| compound | space group | functional | ρ [g/cc] | ⟨d$_{NN}$⟩ [Å] | a [Å] | c lattice constant [Å] | mean bond length between the Co site and its 9 nearest neighbours [Å] |
|---|---|---|---|---|---|---|---|
| LiCo4PBi2 | P4/mmm | DFT (PBEsol) | 7.589 | 2.363 | 3.583 | 11.79 | 2.471 |